Computed values

compound & system & method & remark & result \\
\hline
gaseous Mo(MeCp)(NO) & name: (methylcyclopentadienyl)(nitrosyl)molybdenum & binary-encounter-Bethe (BEB) theory on Hartree-Fock orbitals with an ωB97M-V threshold & not checked against measurements; its ionization threshold is unsure; Hartree-Fock's electronic state may differ from DFT's; a ground state's spin is unsure & total ionization cross section at an incident electron energy of 50 eV 19.3 Å²; total ionization cross section at an incident electron energy of 70 eV 20.6 Å²; total ionization cross section at an incident electron energy of 100 eV 20.3 Å²; total ionization cross section at an incident electron energy of 200 eV 16.5 Å²; total ionization cross section at an incident electron energy of 500 eV 9.82 Å²; total ionization cross section at an incident electron energy of 1000 eV 6.00 Å² \\
a-InGaZnO$_{4}$ & O atom (bonded to 1 In, 1 Ga and 1 Zn at 1.85 to 2.01 Å), defect-free, melt-quenched sample 1 & r2SCAN with semicore states & such values missed their lab check; a learned potential made the glass & ¹⁷O quadrupole coupling constant (C_Q) 5.22 MHz \\
NH$_{2}$/NH-terminated β-Si$_{3}$N$_{4}$(0001) (6.0 NH$_{2}$ nm⁻², 6.0 NH nm⁻²) & band of the symmetric N-H stretch of weakly hydrogen-bonded NH2 bonded to Si (3 modes per cell) at the reacting site before the step N-H* + HfCp(NMe2)3 → N-Hf(C5H5)(NMe2)2* + HNMe2, 1.5 nm² supercell & PBEsol & not checked against measurements & out-of-plane IR intensity per cell 5.6 km/mol \\
an O vacancy near the interface of amorphous Al2O3 on amorphous SiO2 & 0.6 Å into the amorphous Al2O3 from interface 1 & HSE06 & one site in one model; shallow levels aren't counted; a lower structure may be missing & stable defect charge at E$_{F}$ − E$_{V}$ = 0, with E$_{V}$ that of a-Al$_{2}$O$_{3}$ 2 e; stable charge q with the Fermi energy at the amorphous Al$_{2}$O$_{3}$ conduction-band edge 0.00 e \\